compound  space group  system  functional  remark  reduction of the lattice thermal conductivity at 300 K [%]  added thermal resistivity at 300 K [m K/kW]
4H-SiC  P6<sub>3</sub>mc  lanthanum substituting for silicon, 4H polytype, quasicubic silicon site, -1 charge state, defect density 1 × 10²⁰ cm⁻³, without phonon-electron scattering, orientational average  HSE06 (partly with r2SCAN force constants) + T-matrix and Boltzmann transport  the same calculation in r2SCAN missed its lab check on dopants that give free carriers; the defect's scattering is probably a little low; from a small supercell, whose images affect the defect strongly  72  5.5
zincblende InP  -  boron in an interstitial position, defect charge +1, concentration 1e20 cm⁻³, carrier-phonon scattering not included  PBEsol (partly with r2SCAN force constants) + T-matrix and Boltzmann transport  the same calculation in r2SCAN missed its lab check on dopants that give free carriers; the defect's scattering is probably a little low  66  38
zincblende BP  F-43m  chlorine substituting for phosphorus, defect charge +2, concentration 1e20 cm⁻³, carrier-phonon scattering not included  PBEsol (partly with r2SCAN force constants) + T-matrix and Boltzmann transport  the same calculation in r2SCAN missed its lab check on dopants that give free carriers; from a small supercell, whose images affect the defect strongly  64  3.6
B3 AlP  -  carbon substituting for phosphorus, defect charge -1, concentration 1e20 cm⁻³, carrier-phonon scattering not included  HSE06 (partly with r2SCAN force constants) + T-matrix and Boltzmann transport  the same calculation in r2SCAN missed its lab check on dopants that give free carriers; the defect's scattering is probably a little low  32  4.5
wurtzite AlN  -  magnesium in an interstitial position, direction-averaged, q = +2, n<sub>def</sub> = 1e20 cm⁻³, carrier-phonon scattering not included  HSE06 (partly with r2SCAN force constants) + T-matrix and Boltzmann transport  the same calculation in r2SCAN missed its lab check on dopants that give free carriers; the defect's scattering is probably a little low  46  2.5
diamond-cubic Ge  -  substitutional titanium impurity, charge q = 0, n<sub>def</sub> = 1×10²⁰ cm⁻³  HSE06 (partly with r2SCAN force constants) + T-matrix and Boltzmann transport  the same calculation in r2SCAN missed its lab check; from a small supercell, whose images affect the defect strongly  45  12
zinc-blende GaP  F-43m  S on P's site, charge +1, no free-carrier scattering, 1e20 defects/cm³  PBEsol (partly with r2SCAN force constants) + T-matrix and Boltzmann transport  the same calculation in r2SCAN missed its lab check on dopants that give free carriers; the defect's scattering is probably a little low  21  2.7
zincblende AlSb  -  copper substituting for aluminum, defect charge -2, concentration 1e20 cm⁻³, carrier-phonon scattering not included  HSE06 (partly with r2SCAN force constants) + T-matrix and Boltzmann transport  the same calculation in r2SCAN missed its lab check on dopants that give free carriers; the defect's scattering is probably a little low  48  13
alpha-Al2O3  R-3c  P on O's site, charge -1, no free-carrier scattering, 1e20 defects/cm³, averaged over directions  PBEsol (partly with r2SCAN force constants) + T-matrix and Boltzmann transport  the same calculation in r2SCAN missed its lab check on dopants that give free carriers; the defect's scattering is probably a little low  26  9.5
wurtzite BeO  P6<sub>3</sub>mc  boron substituting for beryllium, 1E20 defects/cm3 of charge -1, B relaxes away from the ideal site, no phonon scattering by carriers, direction-averaged  HSE06 (partly with r2SCAN force constants) + T-matrix and Boltzmann transport  the same calculation in r2SCAN missed its lab check on dopants that give free carriers; the defect's scattering is probably a little low  62  4.3
ZnInGaO<sub>4</sub>  R3m  antimony substituting for indium, ordered cell, q = +2, no phonon-electron scattering, n<sub>def</sub> = 1e20 cm⁻³, isotropic average  PBEsol (partly with r2SCAN force constants) + T-matrix and Boltzmann transport  the same calculation in r2SCAN missed its lab check on dopants that give free carriers; the defect's scattering is probably a little low; the real, disordered material conducts heat much less well; probably a little high, from the phonon mesh  8.8  4.2
alpha-Ga2O3  R-3c  B on Ga's site, neutral, B relaxed off the site, 1e20 defects/cm³, averaged over directions  r2SCAN + T-matrix and Boltzmann transport  this method missed its lab check; the change in the bonds probably reaches beyond the atoms calculated  15  11